| Formula | Symmetry | System | Theory | Result |
|---|---|---|---|---|
| tetragonal VRu4Si3 | P4/mmm | neutral ruthenium on the vanadium site, 32-atom cell | OFR2 | DOS near E_F (about ±0.4 eV) 0.534 states/eV per atom; spin polarization P close to the Fermi level 42.85 %; total spin moment m_s of the cell 2.647 μB; largest on-site spin moment 1.090 μB |
| rhombohedral PtPd3Al3Ge | R3 | neutral interstitial oxygen atom, 32-atom cell, from the pure elements | DFT (PBEsol) | E_f -0.88 eV |
| (100) tetragonal Mg7Sn surface | I4/mmm | 11.2 Å film | HSE06 hybrid DFT | electron work function 3.84 eV |
| (11-20) trigonal PbAl2ZrO6 surface | P-3m1 | 5.2 Å film | r2SCAN meta-GGA | electron affinity 2.73 eV |